Computed values

formula  symmetry  functional  remark  highest-frequency Γ mode without LO–TO splitting [cm⁻¹]
ZrCuSiAs-type LaZnAsO  P4/nmm  LDA  without LO-TO splitting  454
BNbO4  F-43m, cubic  LDA  without LO-TO splitting  1139